Relaxed structures from a DFT study of interstitial F at the coincidence interface of B20 CoSi(001) with Ru(0001)

They can include metastable forms and reference structures, such as a clean host or a free molecule. Learned potentials proposed many of the starting structures, and made any amorphous part.

A periodic cell (Co60FRu60Si60), relaxed in r2SCAN with the first 35 atoms held:
181
Lattice="8.7644 4.3822 0 -4.3822 8.7644 0 -0.4454 -0.5317 22.0139" pbc="T T T"
Ru 6.152 5.039 18.235
Ru -1.704 7.624 18.247
Ru 2.967 8.652 18.239
Ru 4.85 10.353 18.237
Ru 2.068 1.656 18.336
Ru 1.381 4.234 18.259
Ru 0.808 6.862 18.334
Ru 5.459 7.745 18.303
Ru 2.334 11.246 18.254
Ru 4.05 3.344 18.369
Ru -1.215 5.095 18.37
Ru 0.221 9.456 18.442
Ru -0.606 2.473 18.492
Ru -0.081 -0.174 18.567
Ru 3.491 5.972 18.563
Si 1.518 5.778 20.31
Si -2.846 5.906 20.283
Si 5.727 5.969 20.322
Co 2.265 7.986 20.345
Si 1.44 10.272 20.301
Co 2.367 3.61 20.377
Co -2.054 3.701 20.404
Co 6.685 3.731 20.366
Co -2.191 8.228 20.38
Si 1.256 1.531 20.461
Si 0.102 3.701 20.8
Si 4.454 8.05 20.829
Si 0.047 8.065 20.764
Si 4.497 3.641 21.019
Co -0.761 5.935 21.112
Si -4.341 8.024 21.062
Co 3.595 10.253 21.07
Co -0.853 1.538 21.203
Co 3.602 5.895 21.247
Co -0.76 10.262 21.161
Co 1.813 5.445 0.411
Co -2.58 5.503 0.391
Co 6.187 5.493 0.443
Si -1.685 7.732 0.449
Co 1.816 9.84 0.387
Co 1.791 1.115 0.489
Si 2.704 3.316 0.501
Si 2.675 7.698 0.483
Si 7.056 7.743 0.493
Si 2.699 12.089 0.46
Si -0.325 5.528 1.224
Si -0.312 9.892 1.248
Si 4.058 9.9 1.222
Si -0.347 1.158 1.283
Co 4.949 3.273 1.331
Si 4.065 5.521 1.3
Co -3.841 7.664 1.317
Co 0.551 7.663 1.324
Co 0.554 3.296 1.354
Co 4.94 7.678 1.352
Co -1.647 4.231 2.599
Co 2.737 4.216 2.612
Co 7.115 4.209 2.595
Si -2.515 6.361 2.626
Si 1.859 6.352 2.643
Co -1.642 8.596 2.594
Co 2.734 8.6 2.588
Si 1.868 10.728 2.635
Si 1.867 1.983 2.666
Si 6.245 6.363 2.659
Si -3.885 8.555 3.446
Si 0.498 8.555 3.447
Co -0.382 2.036 3.515
Co 4.01 2.032 3.509
Si 0.49 4.178 3.464
Si 4.88 4.166 3.467
Co -0.378 6.41 3.496
Co 3.999 6.41 3.518
Si 4.872 8.556 3.461
Co 4.004 10.789 3.49
Co 1.813 1.121 4.778
Si -1.703 3.353 4.834
Si 2.689 3.359 4.842
Co -2.568 5.497 4.767
Co 1.81 5.5 4.786
Co 6.181 5.505 4.781
Si -1.689 7.742 4.809
Si 2.685 7.739 4.823
Co 1.813 9.884 4.776
Si 2.681 12.116 4.81
Si -0.316 1.188 5.648
Si -0.334 5.558 5.635
Si -0.311 9.947 5.644
Si 4.059 9.937 5.631
Co 0.543 3.318 5.705
Co 4.924 3.323 5.715
Si 4.054 5.553 5.663
Co -3.824 7.695 5.657
Co 0.55 7.693 5.672
Co 4.928 7.681 5.7
Co 7.145 4.248 6.86
Co -1.629 8.632 6.919
Co 2.746 8.623 6.937
Si 1.867 1.993 7.025
Co -1.64 4.227 6.953
Co 2.726 4.246 6.971
Si -2.516 6.392 6.994
Si 1.861 6.4 7.035
Si 1.899 10.803 7.042
Si 6.256 6.355 7.071
Si 0.481 4.249 7.812
Co -0.407 6.459 7.836
Si -3.849 8.569 7.787
Si 0.495 8.569 7.79
Si 4.872 8.576 7.807
Co 4.038 10.788 7.81
Co 3.983 2.023 7.879
Co -0.343 2.063 7.935
Si 4.848 4.182 7.89
Co 3.989 6.451 7.879
Co -2.565 5.503 9.08
Co 1.816 5.552 9.146
Co 1.871 9.828 9.097
Co 1.913 1.065 9.153
Si 2.574 3.383 9.245
Co 6.065 5.599 9.241
Si -1.679 3.37 9.278
F 7.255 4.001 9.35
Si 2.769 7.773 9.358
Si -1.617 7.715 9.468
Co 0.624 7.637 9.92
Co -3.723 7.711 9.915
Co 4.593 3.235 10.033
Co 0.499 3.544 10.008
Si -0.498 5.571 9.976
Si 3.949 5.582 10.047
Co 4.966 7.722 10
Si -0.256 9.74 10.004
Si 4.12 9.928 10.013
Si -0.024 1.391 10.184
Si 2.359 11.554 10.386
Ru -1.682 3.564 11.821
Ru 2.974 4.376 11.84
Ru -2.291 6.238 11.853
Ru 2.394 7.086 11.895
Ru 1.805 9.655 11.941
Ru -2.883 8.85 11.985
Ru 3.511 1.849 12.085
Ru 0.451 5.304 12.059
Ru 7.6 5.317 12.119
Ru 5.107 6.202 12.069
Ru -0.267 7.986 12.088
Ru 4.46 8.815 12.127
Ru 3.938 11.446 12.092
Ru 0.951 2.657 12.183
Ru 5.574 3.632 12.22
Ru -0.011 -0.173 14.142
Ru -0.645 2.451 14.134
Ru -1.212 5.045 14.05
Ru 3.455 5.928 14.097
Ru 0.859 6.827 14.11
Ru -1.82 7.677 14.102
Ru 2.869 8.536 14.076
Ru 0.251 9.475 14.094
Ru 4.965 10.327 14.148
Ru 2.315 11.161 14.145
Ru 2.032 1.532 14.233
Ru 3.997 3.33 14.192
Ru 1.464 4.181 14.191
Ru 5.564 7.677 14.166
Ru 6.107 5.086 14.26
Ru 5.592 3.565 16.227
Ru 0.32 5.373 16.207
Ru -2.249 6.196 16.206
Ru -0.224 7.996 16.18
Ru 4.447 8.849 16.178
Ru 1.801 9.696 16.216
Ru 3.86 11.532 16.203
Ru 3.607 1.839 16.266
Ru 0.904 2.715 16.279
Ru -1.676 3.596 16.27
Ru 3.003 4.509 16.286
Ru 7.737 5.368 16.291
Ru 4.978 6.247 16.26
Ru 2.411 7.092 16.259
Ru -2.852 8.818 16.284

A periodic cell (Co60FRu60Si60, net moment 2.4 μB), relaxed in r2SCAN with the first 35 atoms held:
181
Lattice="8.7644 4.3822 0 -4.3822 8.7644 0 -0.4454 -0.5317 22.0139" pbc="T T T"
Ru 6.152 5.039 18.235
Ru -1.704 7.624 18.247
Ru 2.967 8.652 18.239
Ru 4.85 10.353 18.237
Ru 2.068 1.656 18.336
Ru 1.381 4.234 18.259
Ru 0.808 6.862 18.334
Ru 5.459 7.745 18.303
Ru 2.334 11.246 18.254
Ru 4.05 3.344 18.369
Ru -1.215 5.095 18.37
Ru 0.221 9.456 18.442
Ru -0.606 2.473 18.492
Ru -0.081 -0.174 18.567
Ru 3.491 5.972 18.563
Si 1.518 5.778 20.31
Si -2.846 5.906 20.283
Si 5.727 5.969 20.322
Co 2.265 7.986 20.345
Si 1.44 10.272 20.301
Co 2.367 3.61 20.377
Co -2.054 3.701 20.404
Co 6.685 3.731 20.366
Co -2.191 8.228 20.38
Si 1.256 1.531 20.461
Si 0.102 3.701 20.8
Si 4.454 8.05 20.829
Si 0.047 8.065 20.764
Si 4.497 3.641 21.019
Co -0.761 5.935 21.112
Si -4.341 8.024 21.062
Co 3.595 10.253 21.07
Co -0.853 1.538 21.203
Co 3.602 5.895 21.247
Co -0.76 10.262 21.161
Co 1.8 5.449 0.411
Co -2.6 5.503 0.393
Co 6.172 5.492 0.444
Si -1.695 7.733 0.442
Co 1.803 9.844 0.383
Co 1.777 1.12 0.487
Si 2.699 3.318 0.495
Si 2.669 7.697 0.483
Si 7.046 7.744 0.488
Si 2.693 12.089 0.455
Si -0.335 5.531 1.224
Si 4.043 9.899 1.231
Si -0.355 1.157 1.284
Co 0.548 3.293 1.347
Co 4.947 3.263 1.329
Si 4.052 5.524 1.303
Co -3.849 7.655 1.309
Co 0.542 7.661 1.32
Si -0.327 9.891 1.25
Co 4.933 7.675 1.351
Co -1.658 4.231 2.591
Co 2.724 4.216 2.605
Co 7.1 4.209 2.583
Si -2.527 6.361 2.627
Si 1.849 6.353 2.646
Co -1.655 8.591 2.588
Co 2.719 8.597 2.588
Si 1.857 10.724 2.64
Si 1.858 1.982 2.663
Si 6.233 6.363 2.658
Si -3.899 8.555 3.439
Si 0.484 8.555 3.449
Co -0.394 2.04 3.507
Co 4 2.032 3.507
Si 0.48 4.178 3.465
Si 4.869 4.165 3.466
Co -0.387 6.409 3.49
Co 3.991 6.405 3.52
Si 4.86 8.555 3.462
Co 3.993 10.786 3.486
Co 1.8 1.119 4.771
Si -1.713 3.361 4.828
Si 2.676 3.358 4.836
Co -2.582 5.506 4.764
Co 1.797 5.5 4.788
Co 6.174 5.499 4.782
Si -1.704 7.74 4.799
Si 2.67 7.736 4.821
Co 1.798 9.881 4.778
Si 2.667 12.111 4.8
Si -0.325 1.193 5.63
Si -0.347 5.561 5.631
Si -0.326 9.949 5.639
Si 4.042 9.929 5.625
Co 0.531 3.318 5.71
Co 4.92 3.32 5.721
Si 4.044 5.548 5.657
Co -3.857 7.693 5.653
Co 0.528 7.689 5.683
Co 4.914 7.682 5.696
Co 7.132 4.273 6.874
Co -1.633 8.628 6.903
Co 2.734 8.618 6.938
Si 1.851 1.984 7.023
Co -1.646 4.245 6.956
Co 2.717 4.25 6.972
Si -2.53 6.398 6.993
Si 1.85 6.401 7.027
Si 6.248 6.379 7.036
Si 1.884 10.79 7.046
Si 0.472 4.242 7.812
Si -3.848 8.562 7.759
Si 0.475 8.564 7.799
Si 4.861 8.564 7.811
Co 4.024 10.778 7.796
Co -0.365 2.046 7.942
Co 3.957 2.01 7.887
Si 4.826 4.157 7.889
Co 3.977 6.421 7.88
Co -0.432 6.468 7.869
Co 1.888 1.013 9.149
Co -2.576 5.508 9.078
Co 1.804 5.547 9.136
Co 1.863 9.804 9.093
Co 6.128 5.543 9.187
Si -1.678 3.386 9.273
Si 2.567 3.365 9.262
F 7.332 3.955 9.407
Si 2.781 7.756 9.351
Si -1.632 7.704 9.665
Co 0.645 7.633 9.938
Co -3.817 7.678 9.922
Co 4.597 3.254 10.027
Co 0.498 3.555 10.004
Si -0.513 5.555 9.99
Co 4.976 7.701 9.992
Si -0.264 9.745 10.008
Si 4.091 9.878 10.021
Si 3.977 5.581 10.057
Si -0.029 1.432 10.212
Si 2.337 11.513 10.408
Ru -1.677 3.559 11.812
Ru 2.967 4.383 11.826
Ru -2.291 6.234 11.834
Ru 2.402 7.084 11.908
Ru 1.809 9.647 11.948
Ru -2.868 8.861 11.974
Ru 3.527 1.856 12.092
Ru 0.455 5.307 12.062
Ru 7.609 5.316 12.138
Ru 5.109 6.205 12.091
Ru -0.269 7.989 12.098
Ru 4.472 8.81 12.136
Ru 3.93 11.438 12.114
Ru 0.955 2.669 12.192
Ru 5.575 3.638 12.227
Ru -0.642 2.452 14.143
Ru -1.208 5.046 14.057
Ru 3.458 5.929 14.108
Ru 0.865 6.825 14.118
Ru -1.82 7.674 14.105
Ru 2.873 8.536 14.082
Ru 0.253 9.477 14.104
Ru -0.005 -0.176 14.15
Ru 2.033 1.528 14.226
Ru 3.998 3.332 14.193
Ru 1.467 4.182 14.196
Ru 5.57 7.676 14.177
Ru 4.968 10.324 14.157
Ru 2.313 11.162 14.157
Ru 6.11 5.084 14.27
Ru 5.591 3.563 16.231
Ru 0.322 5.373 16.21
Ru -2.248 6.196 16.208
Ru -0.226 7.996 16.181
Ru 4.449 8.85 16.18
Ru 1.8 9.695 16.22
Ru 3.86 11.533 16.209
Ru 3.603 1.842 16.266
Ru 0.908 2.714 16.279
Ru -1.674 3.598 16.273
Ru 3.005 4.51 16.289
Ru 7.74 5.367 16.295
Ru 4.979 6.246 16.265
Ru 2.411 7.091 16.263
Ru -2.848 8.818 16.285

A slab (Co60FRu60Si60, net moment 3.6 μB), relaxed in r2SCAN with the first 35 atoms held:
181
Lattice="8.7644 4.3822 0 -4.3822 8.7644 0 0 0 33.05" pbc="T T F"
Ru 1.381 4.234 12.715
Ru 6.152 5.039 12.69
Ru -1.704 7.624 12.703
Ru 2.967 8.652 12.695
Ru 4.85 10.353 12.693
Ru 2.334 11.246 12.71
Ru 2.068 1.656 12.791
Ru 4.05 3.344 12.825
Ru -1.215 5.095 12.826
Ru 0.808 6.862 12.789
Ru 5.459 7.745 12.759
Ru -0.606 2.473 12.948
Ru 0.221 9.456 12.897
Ru 3.491 5.972 13.019
Ru 4.301 12.973 13.023
Si -2.846 5.906 14.739
Co 2.367 3.61 14.833
Co 6.685 3.731 14.821
Si 1.518 5.778 14.766
Si 5.727 5.969 14.778
Co 2.265 7.986 14.801
Co -2.191 8.228 14.836
Si 1.44 10.272 14.757
Si 1.256 1.531 14.917
Co 6.71 8.083 14.86
Si 0.047 8.065 15.22
Si 0.102 3.701 15.255
Si 4.454 8.05 15.285
Si 4.497 3.641 15.475
Co 3.595 10.253 15.525
Si 4.423 12.406 15.517
Co -0.761 5.935 15.567
Co -0.76 10.262 15.617
Co 3.602 5.895 15.703
Co 7.911 5.92 15.659
Ru 3.559 1.848 6.515
Ru 0.938 2.722 6.538
Ru -1.685 3.59 6.514
Ru 5.607 3.609 6.527
Ru 2.986 4.474 6.525
Ru 0.352 5.345 6.526
Ru 7.66 5.352 6.518
Ru -2.261 6.231 6.516
Ru 5.024 6.222 6.523
Ru 2.401 7.101 6.514
Ru -0.224 7.974 6.512
Ru -2.86 8.869 6.523
Ru 4.44 8.851 6.514
Ru 1.824 9.735 6.506
Ru 3.861 11.489 6.497
Ru 0.264 9.476 8.542
Ru 4.935 10.357 8.539
Ru 2.021 1.57 8.588
Ru -0.616 2.452 8.569
Ru 4.048 3.336 8.559
Ru 1.441 4.206 8.585
Ru -1.198 5.064 8.564
Ru 6.119 5.086 8.575
Ru 3.47 5.956 8.578
Ru 0.857 6.834 8.563
Ru -1.781 7.71 8.556
Ru 5.536 7.701 8.555
Ru 2.885 8.576 8.551
Ru 2.316 11.213 8.554
Ru 4.366 12.985 8.56
Ru 5.598 3.591 10.648
Ru -0.217 8.007 10.644
Ru 4.456 8.858 10.617
Ru 3.861 11.544 10.65
Ru 3.6 1.861 10.687
Ru 0.914 2.722 10.715
Ru -1.683 3.592 10.719
Ru 3.012 4.502 10.732
Ru 0.328 5.379 10.673
Ru 7.723 5.372 10.716
Ru -2.267 6.214 10.656
Ru 5.006 6.242 10.69
Ru 2.412 7.102 10.719
Ru -2.85 8.847 10.721
Ru 1.802 9.728 10.663
Co 1.347 4.912 16.892
Co 5.728 4.955 16.925
Si -2.146 7.193 16.928
Co 1.349 9.298 16.874
Co 5.714 9.344 16.877
Si 2.246 11.551 16.941
Si 2.248 2.777 16.978
Si 2.22 7.157 16.966
Si 6.598 7.202 16.971
Co -3.052 9.343 16.971
Si -0.788 4.981 17.712
Si -0.777 9.351 17.741
Si 3.593 9.358 17.72
Co 0.102 2.741 17.844
Co 4.497 2.719 17.817
Si 3.605 4.977 17.787
Si 7.959 4.991 17.772
Co 0.094 7.105 17.824
Co 4.487 7.125 17.849
Co 4.468 11.49 17.806
Co 2.277 3.665 19.1
Co 6.655 3.657 19.089
Si 1.403 5.798 19.149
Co -2.096 8.04 19.089
Co 2.27 8.05 19.082
Co 6.658 8.064 19.088
Si 1.407 10.177 19.144
Si 5.787 10.191 19.132
Si 1.405 1.423 19.169
Si 5.787 5.806 19.164
Si 0.031 3.618 19.968
Si 4.423 3.609 19.964
Co -0.843 5.856 20.004
Co 3.543 5.854 20.022
Co 7.921 5.853 20.024
Si 0.036 7.997 19.964
Si 4.412 8.004 19.965
Co -0.834 10.239 20.02
Co 3.544 10.237 20.007
Si 4.42 12.375 19.955
Si 2.221 2.792 21.346
Co 1.354 4.939 21.296
Co 5.733 4.923 21.303
Si -2.153 7.176 21.338
Si 2.224 7.179 21.341
Si 6.61 7.177 21.344
Co -3.035 9.309 21.297
Co 1.353 9.32 21.297
Co 5.738 9.318 21.286
Si 2.231 11.556 21.342
Si -0.785 4.989 22.148
Si 3.598 9.37 22.148
Co 4.469 2.747 22.232
Co 0.083 2.752 22.213
Si 3.598 4.994 22.159
Si 7.981 4.991 22.168
Co 0.084 7.135 22.21
Co 4.472 7.136 22.208
Si -0.789 9.367 22.15
Co 4.472 11.516 22.205
Co 2.298 3.673 23.482
Co 6.67 3.676 23.488
Co -2.102 8.067 23.482
Co 2.288 8.057 23.486
Co 6.666 8.06 23.483
Si 5.776 10.198 23.549
Si 1.379 1.435 23.57
Si 1.399 5.819 23.554
Si 5.781 5.813 23.563
Si 1.4 10.194 23.558
Si 0.032 3.626 24.356
Si 4.413 3.614 24.383
Co -0.858 5.849 24.369
Co 3.536 5.849 24.378
Co 7.909 5.828 24.412
Si 0.027 7.997 24.368
Si 4.415 7.995 24.365
Co -0.87 10.232 24.378
Co 3.531 10.224 24.368
Si 4.409 12.373 24.368
Co 1.405 4.926 25.647
Co 5.768 9.291 25.644
Co 5.771 4.911 25.65
Co -3.025 9.283 25.67
Co 1.382 9.297 25.652
Si -2.122 7.148 25.933
Si 2.259 7.149 25.912
Si 6.634 7.151 25.896
Si 2.274 11.545 25.931
Si 2.26 2.759 25.951
Co 0.072 2.739 26.416
Co 4.453 2.697 26.502
Si -0.747 4.92 26.521
Si 3.627 4.901 26.53
Co 0.067 7.091 26.485
Co 4.448 7.083 26.499
Si -0.766 9.297 26.55
Si 3.614 9.289 26.521
Co 4.465 11.435 26.47
Si 8.008 4.881 26.7
F 7.719 5.03 28.295

A slab (Co60FRu60Si60, net moment 3.6 μB), relaxed in r2SCAN with the first 35 atoms held:
181
Lattice="8.7644 4.3822 0 -4.3822 8.7644 0 0 0 33.05" pbc="T T F"
Ru 1.381 4.234 12.715
Ru 6.152 5.039 12.69
Ru -1.704 7.624 12.703
Ru 2.967 8.652 12.695
Ru 4.85 10.353 12.693
Ru 2.334 11.246 12.71
Ru 2.068 1.656 12.791
Ru 4.05 3.344 12.825
Ru -1.215 5.095 12.826
Ru 0.808 6.862 12.789
Ru 5.459 7.745 12.759
Ru -0.606 2.473 12.948
Ru 0.221 9.456 12.897
Ru 3.491 5.972 13.019
Ru 4.301 12.973 13.023
Si -2.846 5.906 14.739
Co 2.367 3.61 14.833
Co 6.685 3.731 14.821
Si 1.518 5.778 14.766
Si 5.727 5.969 14.778
Co 2.265 7.986 14.801
Co -2.191 8.228 14.836
Si 1.44 10.272 14.757
Si 1.256 1.531 14.917
Co 6.71 8.083 14.86
Si 0.047 8.065 15.22
Si 0.102 3.701 15.255
Si 4.454 8.05 15.285
Si 4.497 3.641 15.475
Co 3.595 10.253 15.525
Si 4.423 12.406 15.517
Co -0.761 5.935 15.567
Co -0.76 10.262 15.617
Co 3.602 5.895 15.703
Co 7.911 5.92 15.659
Ru 3.56 1.848 6.515
Ru 0.938 2.722 6.538
Ru -1.685 3.59 6.514
Ru 5.607 3.609 6.527
Ru 2.986 4.475 6.525
Ru 0.352 5.345 6.526
Ru 7.66 5.352 6.518
Ru -2.261 6.231 6.516
Ru 5.024 6.222 6.523
Ru 2.401 7.101 6.514
Ru -0.224 7.974 6.512
Ru -2.86 8.87 6.522
Ru 4.44 8.851 6.513
Ru 1.824 9.736 6.505
Ru 3.861 11.489 6.497
Ru 0.264 9.476 8.542
Ru 4.935 10.357 8.539
Ru 2.021 1.57 8.588
Ru -0.616 2.453 8.569
Ru 4.048 3.336 8.559
Ru 1.441 4.206 8.585
Ru -1.198 5.064 8.564
Ru 6.119 5.086 8.575
Ru 3.47 5.956 8.578
Ru 0.857 6.834 8.563
Ru -1.781 7.71 8.556
Ru 5.536 7.702 8.555
Ru 2.885 8.577 8.551
Ru 2.316 11.214 8.554
Ru 4.366 12.985 8.56
Ru 5.598 3.591 10.648
Ru -0.217 8.007 10.644
Ru 4.456 8.858 10.617
Ru 3.862 11.544 10.65
Ru 3.6 1.861 10.687
Ru 0.913 2.722 10.715
Ru -1.683 3.592 10.719
Ru 3.012 4.502 10.732
Ru 0.328 5.379 10.673
Ru 7.723 5.372 10.716
Ru -2.267 6.214 10.656
Ru 5.006 6.242 10.69
Ru 2.413 7.102 10.719
Ru -2.85 8.847 10.721
Ru 1.802 9.728 10.663
Co 1.346 4.912 16.892
Co 5.728 4.955 16.925
Si -2.146 7.191 16.929
Co 1.348 9.297 16.874
Co 5.713 9.343 16.877
Si 2.246 11.55 16.941
Si 2.248 2.777 16.978
Si 2.22 7.156 16.966
Si 6.598 7.202 16.97
Co -3.052 9.342 16.971
Si -0.789 4.98 17.712
Si -0.777 9.351 17.742
Si 3.592 9.357 17.721
Co 0.102 2.74 17.843
Co 4.498 2.717 17.817
Si 3.605 4.976 17.787
Si 7.959 4.99 17.772
Co 0.093 7.103 17.827
Co 4.486 7.124 17.849
Co 4.467 11.488 17.806
Co 2.277 3.664 19.099
Co 6.657 3.654 19.09
Co -2.095 8.037 19.09
Co 2.269 8.049 19.083
Co 6.656 8.064 19.087
Si 1.407 10.176 19.145
Si 5.785 10.189 19.135
Si 1.405 1.422 19.167
Si 1.402 5.796 19.15
Si 5.786 5.804 19.162
Si 0.029 3.617 19.968
Si 4.422 3.606 19.963
Co -0.846 5.855 20.006
Co 3.541 5.854 20.022
Co 7.92 5.851 20.02
Si 0.037 7.995 19.967
Si 4.41 8.004 19.965
Co -0.833 10.236 20.019
Co 3.546 10.235 20.011
Si 4.421 12.372 19.957
Si 2.221 2.791 21.342
Co 1.35 4.936 21.297
Co 5.731 4.921 21.296
Si -2.155 7.171 21.344
Si 2.223 7.178 21.344
Si 6.609 7.176 21.34
Co -3.03 9.308 21.293
Co 1.356 9.319 21.299
Co 5.733 9.314 21.294
Si 2.231 11.552 21.344
Si -0.785 9.361 22.15
Co 4.468 2.742 22.229
Co 0.079 2.751 22.208
Si -0.787 4.988 22.154
Si 3.596 4.99 22.156
Si 7.979 4.984 22.153
Co 0.083 7.129 22.213
Co 4.472 7.135 22.205
Si 3.596 9.372 22.163
Co 4.474 11.512 22.214
Si 1.393 1.437 23.549
Co 2.297 3.669 23.48
Co 6.666 3.672 23.484
Co -2.097 8.061 23.487
Co 2.29 8.051 23.493
Co 6.661 8.061 23.482
Si 1.392 5.813 23.559
Si 5.775 5.811 23.55
Si 1.406 10.189 23.564
Si 5.767 10.194 23.573
Si 0.026 3.617 24.367
Si 4.417 3.61 24.376
Co -0.865 5.836 24.385
Co 3.531 5.835 24.372
Co 7.91 5.852 24.371
Si 0.031 7.985 24.375
Si 4.409 7.985 24.369
Co -0.86 10.233 24.37
Co 3.53 10.209 24.411
Si 4.412 12.389 24.358
Co 5.774 4.911 25.647
Co -2.976 9.309 25.649
Co 1.383 4.906 25.651
Co 1.387 9.285 25.652
Co 5.732 9.278 25.672
Si 2.263 2.764 25.93
Si -2.123 7.136 25.946
Si 6.644 7.148 25.942
Si 2.271 7.159 25.921
Si 2.252 11.53 25.889
Co 4.455 11.505 26.413
Co 0.071 2.709 26.487
Co 4.454 2.695 26.501
Si 3.615 4.885 26.518
Si 8.012 4.919 26.515
Co 4.462 7.043 26.475
Co 0.068 7.078 26.496
Si -0.746 9.291 26.542
Si -0.766 4.915 26.554
Si 3.621 9.263 26.694
F 3.33 9.411 28.288

A slab (Co60FRu60Si60, net moment 4.2 μB), relaxed in r2SCAN with the first 35 atoms held:
181
Lattice="8.7644 4.3822 0 -4.3822 8.7644 0 0 0 33.05" pbc="T T F"
Ru 1.381 4.234 12.715
Ru 6.152 5.039 12.69
Ru -1.704 7.624 12.703
Ru 2.967 8.652 12.695
Ru 4.85 10.353 12.693
Ru 2.334 11.246 12.71
Ru 2.068 1.656 12.791
Ru 4.05 3.344 12.825
Ru -1.215 5.095 12.826
Ru 0.808 6.862 12.789
Ru 5.459 7.745 12.759
Ru -0.606 2.473 12.948
Ru 0.221 9.456 12.897
Ru 3.491 5.972 13.019
Ru 4.301 12.973 13.023
Si -2.846 5.906 14.739
Co 2.367 3.61 14.833
Co 6.685 3.731 14.821
Si 1.518 5.778 14.766
Si 5.727 5.969 14.778
Co 2.265 7.986 14.801
Co -2.191 8.228 14.836
Si 1.44 10.272 14.757
Si 1.256 1.531 14.917
Co 6.71 8.083 14.86
Si 0.047 8.065 15.22
Si 0.102 3.701 15.255
Si 4.454 8.05 15.285
Si 4.497 3.641 15.475
Co 3.595 10.253 15.525
Si 4.423 12.406 15.517
Co -0.761 5.935 15.567
Co -0.76 10.262 15.617
Co 3.602 5.895 15.703
Co 7.911 5.92 15.659
Ru 3.56 1.848 6.515
Ru 0.938 2.722 6.538
Ru -1.685 3.59 6.514
Ru 5.607 3.609 6.527
Ru 2.986 4.474 6.525
Ru 0.352 5.345 6.525
Ru 7.66 5.352 6.518
Ru -2.261 6.231 6.516
Ru 5.024 6.222 6.523
Ru 2.401 7.101 6.514
Ru -0.224 7.974 6.512
Ru -2.86 8.87 6.522
Ru 4.44 8.851 6.513
Ru 1.824 9.736 6.505
Ru 3.861 11.489 6.497
Ru 0.264 9.476 8.542
Ru 4.935 10.357 8.539
Ru 2.021 1.57 8.588
Ru -0.616 2.453 8.569
Ru 4.048 3.336 8.559
Ru 1.441 4.206 8.585
Ru -1.198 5.064 8.564
Ru 6.119 5.086 8.575
Ru 3.47 5.956 8.578
Ru 0.857 6.834 8.563
Ru -1.781 7.71 8.556
Ru 5.536 7.702 8.555
Ru 2.885 8.577 8.551
Ru 2.316 11.214 8.554
Ru 4.366 12.985 8.56
Ru 5.598 3.591 10.648
Ru -0.217 8.007 10.644
Ru 4.456 8.858 10.617
Ru 3.862 11.544 10.65
Ru 3.6 1.861 10.687
Ru 0.913 2.722 10.715
Ru -1.683 3.592 10.719
Ru 3.012 4.502 10.732
Ru 0.328 5.379 10.673
Ru 7.723 5.372 10.716
Ru -2.267 6.214 10.656
Ru 5.006 6.242 10.69
Ru 2.413 7.102 10.719
Ru -2.85 8.847 10.721
Ru 1.802 9.728 10.663
Co 1.345 4.913 16.891
Co 5.728 4.954 16.925
Si -2.147 7.191 16.929
Co 1.347 9.296 16.875
Co 5.713 9.343 16.877
Si 2.247 11.55 16.94
Si 2.247 2.776 16.977
Si 2.22 7.157 16.966
Si 6.598 7.202 16.971
Co -3.052 9.342 16.971
Si -0.79 4.979 17.712
Si -0.778 9.351 17.742
Si 3.593 9.357 17.721
Co 0.101 2.74 17.844
Co 4.498 2.717 17.815
Si 3.605 4.977 17.786
Si 7.959 4.99 17.772
Co 0.092 7.102 17.827
Co 4.486 7.125 17.849
Co 4.468 11.489 17.807
Co 2.277 3.664 19.097
Co 6.655 3.655 19.088
Si 1.403 5.797 19.147
Co -2.094 8.036 19.092
Co 2.269 8.049 19.082
Co 6.655 8.064 19.089
Si 1.407 10.176 19.144
Si 5.785 10.189 19.136
Si 1.404 1.42 19.169
Si 5.787 5.806 19.162
Si 0.027 3.615 19.964
Si 4.421 3.607 19.961
Co -0.845 5.857 20.009
Co 3.542 5.856 20.022
Co 7.918 5.85 20.024
Si 0.037 7.994 19.968
Si 4.411 8.004 19.967
Co -0.832 10.233 20.019
Co 3.545 10.235 20.009
Si 4.42 12.373 19.958
Si 2.218 2.788 21.33
Co 1.339 4.937 21.29
Co 5.731 4.919 21.3
Si -2.154 7.175 21.348
Si 2.219 7.175 21.346
Si 6.611 7.177 21.348
Co -3.033 9.307 21.297
Co 1.353 9.319 21.297
Co 5.736 9.315 21.294
Si 2.232 11.555 21.341
Co 0.083 2.751 22.206
Co 4.472 2.751 22.223
Si -0.787 4.985 22.161
Si 3.598 4.998 22.154
Si 7.986 4.987 22.164
Co 0.081 7.126 22.215
Co 4.471 7.137 22.213
Si -0.789 9.364 22.157
Si 3.594 9.369 22.154
Co 4.472 11.514 22.216
Co 2.286 3.684 23.429
Co 6.661 3.678 23.484
Co 2.283 8.049 23.49
Co -2.111 8.064 23.497
Co 6.671 8.058 23.495
Si 1.407 1.467 23.594
Si 1.382 5.802 23.585
Si 5.763 5.806 23.556
Si 1.398 10.192 23.554
Si 5.775 10.195 23.56
Si 0.067 3.602 24.375
Si 4.356 3.595 24.396
Co -0.856 5.84 24.389
Co 3.51 5.837 24.39
Co 7.902 5.84 24.374
Si 0.027 7.993 24.363
Si 4.402 7.991 24.373
Co -0.843 10.218 24.351
Co 3.529 10.232 24.376
Si 4.416 12.391 24.376
Co 5.751 4.903 25.645
Co 1.377 9.293 25.647
Co 1.381 4.887 25.722
Co -2.991 9.319 25.692
Co 5.745 9.294 25.656
Si -2.15 7.15 25.907
Si 2.236 7.141 25.932
Si 6.617 7.141 25.917
Si 2.252 11.521 25.92
Co 0.035 2.698 26.455
Co 4.447 2.693 26.497
Si -0.782 4.904 26.53
Si 3.61 4.883 26.515
Si 7.978 4.91 26.517
Co 0.034 7.097 26.5
Co 4.429 7.075 26.496
Si -0.77 9.324 26.5
Si 3.6 9.295 26.536
Co 4.433 11.47 26.5
Si 2.229 2.773 26.945
F 2.041 2.812 28.566
